Calculated properties

TiNb2Al [P4_2/mmc] / MACE-MPA-0 (machine-learned potential) (remark: without LO-TO splitting) / highest-frequency Γ mode without LO–TO splitting 278 1/cm
InGaAl2Sb4 [P-4m2] / DFT (LDA) (remark: without LO-TO splitting) / highest-frequency Γ mode without LO–TO splitting 332 1/cm